First-principles data

r²SCAN gives La$_{3}$Ni$_{7}$Ga$_{4}$ in C2/m, #12 a mean Bader charge (La) of 1.38 e, a mean Bader charge (Ni) of -0.51 e and a mean Bader charge (Ga) of -0.15 e.

r²SCAN gives TlCuPu2S4 in Cmcm a mean Bader charge (Tl) of 0.66 e, a mean Bader charge (Cu) of 0.47 e, a mean Bader charge (Pu) of 1.79 e and a mean Bader charge (S) of -1.18 e.

r²SCAN gives WCrPt$_{14}$ in P4/mmm, #123 a mean Bader charge (W) of 1.48 e, a mean Bader charge (Cr) of 1.22 e and a mean Bader charge (Pt) of -0.19 e.

r²SCAN gives BaMg2In in P4/nmm a mean Bader charge (Ba) of 1.11 e, a mean Bader charge (Mg) of 0.68 e and a mean Bader charge (In) of -2.47 e.

r²SCAN predicts that Ca$_{2}$(CN$_{2}$)F$_{2}$ in P$\bar{3}$m1, #164 has a mean Bader charge (Ca) of 1.65 e, a mean Bader charge (C) of 1.73 e, a mean Bader charge (N) of -1.67 e and a mean Bader charge (F) of -0.85 e.

r²SCAN gives Sc$_{2}$Ag$_{3}$Ga$_{2}$ in Cmmm, #65 a mean Bader charge (Sc) of 1.46 e, a mean Bader charge (Ag) of -0.39 e and a mean Bader charge (Ga) of -0.87 e.

r²SCAN gives LaPtPO in P4/nmm a mean Bader charge (La) of 2.02 e, a mean Bader charge (Pt) of -0.45 e, a mean Bader charge (P) of -0.21 e and a mean Bader charge (O) of -1.36 e.

r²SCAN+rVV10 predicts that LaZnInSe$_{3}$ in P2$_{1}$/m, #11 has a mean Bader charge (La) of 1.82 e, a mean Bader charge (Zn) of 0.81 e, a mean Bader charge (In) of 0.62 e and a mean Bader charge (Se) of -1.08 e.

r²SCAN predicts that IrV2S4 in C2/m has a mean Bader charge (Ir) of 0.56 e, a mean Bader charge (V) of 1.41 e and a mean Bader charge (S) of -0.85 e.

r²SCAN predicts that NaCd$_{6}$F$_{12}$ in R$\bar{3}$, #148 has a mean Bader charge (Na) of 0.90 e, a mean Bader charge (Cd) of 1.43 e and a mean Bader charge (F) of -0.79 e.

r²SCAN+rVV10 gives Pd$_{4}$SnSb$_{12}$ in Im$\bar{3}$, #204 a mean Bader charge (Pd) of -0.50 e, a mean Bader charge (Sn) of 0.28 e and a mean Bader charge (Sb) of 0.14 e.

r²SCAN predicts that AuMn7N2 in P4/mmm has a mean Bader charge (Mn) of 0.68 e, a mean Bader charge (Au) of -1.41 e and a mean Bader charge (N) of -1.67 e.

r²SCAN predicts that Sc$_{5}$CoPd$_{2}$ in Pbam, #55 has a mean Bader charge (Sc) of 1.37 e, a mean Bader charge (Co) of -2.28 e and a mean Bader charge (Pd) of -2.27 e.

r²SCAN predicts that ZrPtIn$_{5}$ in P4/mmm, #123 has a mean Bader charge (Zr) of 1.20 e, a mean Bader charge (Pt) of -1.30 e and a mean Bader charge (In) of 0.02 e.

r²SCAN+U+rVV10 predicts that CoAu$_{2}$F$_{8}$ in C2/m, #12 has a mean Bader charge (Co) of 1.97 e, a mean Bader charge (Au) of 1.41 e and a mean Bader charge (F) of -0.60 e.

r²SCAN gives CsCl-type ScPd a mean Bader charge (Sc) of 1.60 e and a mean Bader charge (Pd) of -1.60 e.